Computed values

Q: What does r²SCAN give for LaAu2Al in Pnma?
A: The lightness (L*) is 80, the CIE a* is -2, the CIE b* is 4 and the CIELAB chroma C* is 5.

Task: estimate the r2SCAN+rVV10 result for TlAgSeCl6 in P312.
Answer: density of states effective mass for electrons 5.0 m0, effective conduction band density of states (300 K) 2.8e+20 cm^-3, energy separation to the next conduction band 0.00 eV, valence-band hole effective mass 2.3 m0, valence band DOS mass 3.4 m0 and effective valence band density of states (300 K) 1.6e+20 cm^-3

Q: What does r²SCAN give for Ta5Ga2C3 in R-3m?
A: The mean atoms-in-molecules (AIM) charge on Ta is 1.45 e, the mean atoms-in-molecules (AIM) charge on Ga is -0.64 e and the mean atoms-in-molecules (AIM) charge on C is -1.99 e.

Task: estimate the r²SCAN result for CaBe2Ge2-type TbIr2Si2.
Answer: bare conduction-electron plasma energy E_p 4.18 eV, minimum unscreened ħω_p over polarizations 2.38 eV, ħω of the lowest plasmon 20.02 eV, plasmonic quality factor −ε_1/ε_2 at 633 nm 0.07, solar-weighted absorptance of an optically thick sample 45 % and visible light transmission (VLT) through a 10 nm film 30 %